Computed values

Calculations on InSnVF6 (space group P1, #1) with r²SCAN+U+rVV10 yield a nearest-neighbour bond length d(V–F) of 1.87 angstrom, a nearest-neighbour bond length d(Sn–F) of 2.18 angstrom and a nearest-neighbour bond length d(In–F) of 2.42 angstrom. Calculations on Nb2Ru3Zn2 (space group C2/m) with DFT-r2SCAN yield a shortest Zn–Zn distance of 2.53 angstrom, a nearest-neighbour bond length d(Ru–Zn) of 2.58 angstrom and a nearest-neighbour bond length d(Nb–Ru) of 2.61 angstrom. With DFT-r2SCAN, we obtain for Ba3Ga4 (space group Immm, #71) a shortest Ga–Ga distance of 2.57 angstrom and a nearest-neighbour bond length d(Ba–Ga) of 3.48 angstrom. Calculations on Ti3Cu4In2 (space group P-3m1, #164) with DFT-r2SCAN yield a shortest Cu–Cu distance of 2.49 angstrom, a nearest-neighbour bond length d(Ti–Cu) of 2.61 angstrom and a nearest-neighbour bond length d(Cu–In) of 2.64 angstrom. Calculations on YTiGe4 (space group Amm2, #38) with DFT-r2SCAN yield a shortest Ge–Ge distance of 2.50 angstrom, a nearest-neighbour bond length d(Ti–Ge) of 2.74 angstrom and a nearest-neighbour bond length d(Y–Ge) of 2.90 angstrom. Calculations on Bi2Te (space group I41/amd, #141) with r²SCAN+rVV10 yield a nearest-neighbour bond length d(Bi–Te) of 3.10 angstrom. With DFT-r2SCAN, we obtain for GdCoGa5 (space group P4/mmm, #123) a nearest-neighbour bond length d(Co–Ga) of 2.45 angstrom and a nearest-neighbour bond length d(Gd–Ga) of 2.97 angstrom. With r²SCAN+rVV10, we obtain for BaP3 (space group C2/m) a shortest P–P distance of 2.19 angstrom and a nearest-neighbour bond length d(Ba–P) of 3.21 angstrom.